Simulation summary

We ran DFT-r2SCAN on substitutional vanadium on the silicon site adjacent to fluorine in an interstitial position in 4H-carborundum (in its lowest form at each charge) (remark: not checked against measurements) and found that its lowest principal value of the elastic dipole tensor for q = -1, E$_{F}$ = E$_{VBM}$ (positive = expansive) is 14.8 eV, its intermediate principal value of the elastic dipole tensor (positive = expansive) for charge state -1, Fermi level at the VBM is 18.3 eV and its P$_{max}$(q = -1, E$_{F}$ = E$_{VBM}$), largest eigenvalue of the elastic dipole tensor (positive = expansion) is 19.8 eV.

When the hafnium–vacancy complex (HfAl–VAl) in α-aluminium oxide [#167] (in its lowest form at each charge) is calculated with DFT-HSE06 (remark: not checked against measurements), the lowest principal value of the elastic dipole tensor for q = -2, E$_{F}$ = E$_{VBM}$ (positive = expansive) is 18.5 eV, the intermediate principal value of the elastic dipole tensor (positive = expansive) for charge state -2, Fermi level at the VBM is 20.4 eV and the P$_{max}$(q = -2, E$_{F}$ = E$_{VBM}$), largest eigenvalue of the elastic dipole tensor (positive = expansion) is 29.2 eV.

When the silicon–silicon complex (SiHf–SiHf) in monoclinic hafnium dioxide (in its lowest form at each charge) is calculated with DFT-HSE06 (remark: not checked against measurements), the lowest principal value of the force dipole tensor at defect charge q = 0 (positive when it dilates the crystal) is -14.8 eV, the median of the three elastic dipole tensor eigenvalues for the defect with charge 0 (positive when the crystal tends to expand) is -10.2 eV and the maximum eigenvalue of the elastic dipole tensor P$_{ij}$ for q = 0 (positive = expansive) is 3.3 eV.